Simulation summary

The Cd_Ga defect (site 3 of 8) in Ga8SSe3Te4 (P1, #1) (1/16 substitution) was studied in rVV10 (remark: doubtful: the moment doesn't fit the electron count, so bands are partly filled on this k-mesh), where its net spin magnetisation per cell equals 0.514 Bohr magnetons and its largest local magnetic moment (spin contribution) equals 0.034 Bohr magnetons.

P substituting for O in AcOH (R-3m) (1 in 8) was studied in r2SCAN meta-GGA, where its net spin magnetisation per cell equals 1 Bohr magnetons and its largest local magnetic moment (spin contribution) equals 0.498 Bohr magnetons.

Within r2SCAN meta-GGA, the Na_Ba defect (site 2 of 2) in Ba2O3Zn (C2/c, #15) (1/8 substitution) is found to have a net spin magnetisation per cell of 1 Bohr magnetons and a largest local magnetic moment (spin contribution) of 0.153 Bohr magnetons.

The N_O defect (site 4 of 7) in Mg4O7Zn3 (Imm2, #44) (doped with 2.86% nitrogen) was studied in r2SCAN meta-GGA, where its net spin magnetisation per cell equals 1 Bohr magnetons and its largest local magnetic moment (spin contribution) equals 0.435 Bohr magnetons.

Within vdW-DF2, the Li_i[0] defect in F6Rb2Rh (P-3m1, #164) (supercell size: 27 atoms) is found to have a net spin magnetisation per cell of 2 Bohr magnetons and a largest local magnetic moment (spin contribution) of 0.644 Bohr magnetons.

Within r2SCAN meta-GGA, a neutral Y vacancy (site 2 of 3) in Y6RuI10 (P-1) (34-atom cell) is found to have a net spin magnetisation per cell of 3 Bohr magnetons and a largest local magnetic moment (spin contribution) of 0.218 Bohr magnetons.

Within DFT (PBEsol), the V_Li[0] defect (site 4 of 4) in Fe3Li4NbO12 (P2, #3) (supercell size: 40 atoms) (remark: not the ground state) is found to have a net spin magnetisation per cell of 17.07 Bohr magnetons and a largest local magnetic moment (spin contribution) of 2.115 Bohr magnetons.

Within r2SCAN meta-GGA, the V_Ge[0] defect in a sheet of CuGeO3 (supercell size: 30 atoms) (remark: not the ground state) is found to have a net spin magnetisation per cell of 2 Bohr magnetons and a largest local magnetic moment (spin contribution) of 0.668 Bohr magnetons.

The V_Hf[0] defect in Ag2CsHfRbSe4 (P2, #3) (supercell size: 36 atoms) was studied in DFT (PBEsol) (remark: doubtful: the moment doesn't fit the electron count, so bands are partly filled on this k-mesh), where its net spin magnetisation per cell equals 1.421 Bohr magnetons and its largest local magnetic moment (spin contribution) equals 0.216 Bohr magnetons.

Within r2SCAN+rVV10, the V_Mn[0] defect in Mn3O6W (R-3, #148) (supercell size: 40 atoms) (remark: not the ground state) is found to have a net spin magnetisation per cell of 53 Bohr magnetons and a largest local magnetic moment (spin contribution) of 4.262 Bohr magnetons.

The Zn_Co defect (site 1 of 3) in Co3La2NiSi4 (C222, #21) (1/9 substitution) was studied in DFT (PBEsol) (remark: doubtful), where its net spin magnetisation per cell equals 4.338 Bohr magnetons.

Within DFT (PBEsol), the Ti_Ta defect in trirutile O6Ta2V (1/8 substitution) (remark: not the ground state) is found to have a net spin magnetisation per cell of 11 Bohr magnetons and a largest local magnetic moment (spin contribution) of 1.839 Bohr magnetons.

The La_Sr defect (15-fold site) in GeO4Sr2 (Ama2, #40) (1/8 substitution) was studied in DFT (PBEsol), where its net spin magnetisation per cell equals 1 Bohr magnetons and its largest local magnetic moment (spin contribution) equals 0.156 Bohr magnetons.

Within r2SCAN+rVV10, the V_Fe[0] defect in Fe2GeHf (Fm-3m, #225) (supercell size: 32 atoms) (remark: doubtful: the moment doesn't fit the electron count, so bands are partly filled on this k-mesh) is found to have a net spin magnetisation per cell of 24.37 Bohr magnetons and a largest local magnetic moment (spin contribution) of 2.502 Bohr magnetons.

Within DFT-LDA, the C_N defect (next to 3 Al and 1 In) in Al4In3N7 (Imm2, #44) (1/14 substitution) (remark: doubtful: the moment doesn't fit the electron count, so bands are partly filled on this k-mesh) is found to have a net spin magnetisation per cell of 0.881 Bohr magnetons and a largest local magnetic moment (spin contribution) of 0.454 Bohr magnetons.

Within rVV10, the Ge_Ga defect (site 1 of 2) in Br6Ga2Pb (R3, #146) (1/8 substitution) is found to have a net spin magnetisation per cell of 1 Bohr magnetons and a largest local magnetic moment (spin contribution) of 0.207 Bohr magnetons.